## I–H bond scission in adsorbed HI on Mo(110) with an I precoverage of 6.2 × 10^14 cm⁻², 1.12 nm² of surface per periodic cell
harmonic transition-state theory on r²SCAN+rVV10//rev-vdW-DF2 results
remark: the same calculation in rev-vdW-DF2 missed its lab check on clean surfaces' barriers
log10 of the forward rate constant in s⁻¹ (200 °C): 12.1
log10 of the forward rate constant in s⁻¹ (300 °C): 12.3
log10 of the forward rate constant in s⁻¹ (400 °C): 12.5
log10 of the backward rate constant in s⁻¹ (300 °C, per site at unit coverages): -7.1

## gaseous WF5(NEtMe), name: (ethylmethylamido)pentafluorotungsten
PBE0-D3(BJ)//ωB97X-D3(BJ) results
remark: not checked against measurements
vertical ionization energy: 9.91 eV
vertical electron affinity: 2.09 eV
adiabatic electron affinity: 2.46 eV
anion vertical detachment energy: 2.88 eV